{"formula": "a-InGaZnO (In:Ga:Zn = 2:3:1)", "case": "O atom (of a hydroxyl; neighbours Ga at 1.93 Å (which has 4 O), Ga at 2.17 Å (5 O); H at 0.971 Å; 0.97 Å from the defect) at interstitial H (charge +1; as a hydroxyl; nearest metals Ga at 2.4 Å, Ga at 2.7 Å, Ga at 2.7 Å, Ga at 3.4 Å and In at 3.5 Å)", "xc": "DFT-r2SCAN", "remark": "such values missed their lab check; a learned potential made the glass", "C_Q (e²qQ/h) of ¹⁷O [MHz]": -5.78, "η (EFG)": 0.56}
{"formula": "a-InGaZnO (In:Ga:Zn = 1:4:1)", "case": "O atom (bonded to 2 Ga and 1 Zn; 2.73 Å from the defect) at an O vacancy holding two H (charge 0; as two H on metals; the missing O was bonded to 3 Ga; nearest metals Ga at 2.1 Å, Ga at 2.3 Å, Ga at 2.9 Å, Zn at 3.0 Å and Ga at 3.2 Å)", "xc": "HSE06 on r²SCAN geometries", "remark": "such values missed their lab check; a learned potential made the glass; includes a lasting rearrangement of the glass", "C_Q (e²qQ/h) of ¹⁷O [MHz]": 4.20}
{"formula": "a-InGaZnO (In:Ga:Zn = 3:2:1)", "case": "O atom (bonded to 3 In and 1 Ga; 2.90 Å from the defect) at interstitial H (charge +1; as a hydroxyl; nearest metals Ga at 2.5 Å, In at 2.6 Å, Ga at 2.6 Å, In at 2.7 Å and In at 2.8 Å)", "xc": "DFT-r2SCAN", "remark": "such values missed their lab check; a learned potential made the glass", "C_Q (e²qQ/h) of ¹⁷O [MHz]": -1.22, "η (EFG)": 0.30}
{"formula": "amorphous In-Ga oxide (In:Ga = 2:1)", "case": "O atom (bonded to 4 In; 3.28 Å from the defect) at interstitial H (charge -1; as H on metal; nearest metals In at 1.8 Å, In at 2.0 Å, Ga at 2.4 Å, Ga at 3.3 Å and Ga at 3.6 Å)", "xc": "LAK on r²SCAN geometries", "remark": "such values missed their lab check; a learned potential made the glass; usually not the lowest form at this charge", "C_Q (e²qQ/h) of ¹⁷O [MHz]": 3.19}
{"formula": "Ga2O3 in the amorphous state", "case": "O atom (bonded to 3 Ga; 2.26 Å from the defect) at interstitial H (charge +1; as a hydroxyl; nearest metals Ga at 2.4 Å, Ga at 2.4 Å, Ga at 2.5 Å, Ga at 2.5 Å and Ga at 2.6 Å)", "xc": "DFT-r2SCAN", "remark": "such values missed their lab check; a learned potential made the glass", "C_Q (e²qQ/h) of ¹⁷O [MHz]": 5.13, "η (EFG)": 0.57}
{"formula": "amorphous Ga-Zn mixed oxide with a molar Ga-to-Zn ratio of 2:1", "case": "O atom (bonded to 1 Ga and 2 Zn; 3.23 Å from the defect) at interstitial H (charge -1; as a hydroxyl; nearest metals Ga at 2.4 Å, Ga at 2.5 Å, Ga at 2.6 Å, Ga at 2.8 Å and Zn at 3.0 Å)", "xc": "DFT-r2SCAN", "remark": "such values missed their lab check; a learned potential made the glass; metals trap two of the electrons; includes a lasting rearrangement of the glass; the sign means little, as η is near 1", "C_Q (e²qQ/h) of ¹⁷O [MHz]": -4.28, "η (EFG)": 0.95}
{"formula": "amorphous Ga-Zn mixed oxide with a molar Ga-to-Zn ratio of 1:1", "case": "O atom (bonded to 1 Ga and 2 Zn at 1.80 to 1.95 Å) (the 2nd highest in coupling of 3 such), defect-free, melt-quenched sample 6", "xc": "DFT-r2SCAN", "remark": "such values missed their lab check; a learned potential made the glass", "C_Q (e²qQ/h) of ¹⁷O [MHz]": 4.73, "η (EFG)": 0.34}